First-principles data

| Formula | Symmetry | Theory | Bulk modulus [GPa] |
|---|---|---|---|
| PNSe | P3_2 | SevenNet-l3i5 (machine-learned potential) | 36 |
| CaPtAgGe2 | I-4m2 | DFT (PBEsol) | 94 |
| Sr2In2O5 | C2/m | PET-OMat-S (machine-learned potential) | 108 |
| Sr2PdIn3 | Cm | DFT (PBEsol) | 48 |